Calculated properties

| Compound | Space group | System | Functional | Vacuum work function [eV] |
|---|---|---|---|---|
| Ga2Pd4LaCa | P-6m2, No. 187 | (11-20) slab, 8.7 Å thick | HSE06 | 3.5 |
| Y2HfGa2 | - | (100) film, about 14 Å thick (on the ordered crystal's own axes), with In for the outermost Ga | HSE03 | 3.6 |
| VGe2 (vanadium digermanide) | I4/mmm, No. 139 | (100) slab, 9.7 Å thick | WC | 4.6 |
| NiMoSi | Pnma, No. 62 | (100) slab, 11.9 Å thick | SOGGA | 4.8 |